DFT results

diamond cubic Si (Fd-3m), Te on Si's site next to interstitial O, net spin 1 μB at charge +1 and 0 μB at charge 0
functional: r2SCAN meta-GGA
remark: depends on the cell's size; such barriers missed their lab check, and real ones can be far lower
electron capture barrier from Marcus theory (initial charge state +1): 0.12 eV

HfZrO<sub>4</sub> (Pc), Y atom occupying a Zr lattice site adjacent to a H interstitial, spin magnetic moments of 1 and 0 μB in charge states -1 and -2, respectively, metastable in charge state -1
functional: HSE06 hybrid DFT
remark: one charge is never the lowest (negative U); such barriers missed their lab check, and real ones can be far lower
electron capture barrier from Marcus theory (initial charge state -1): 0.13 eV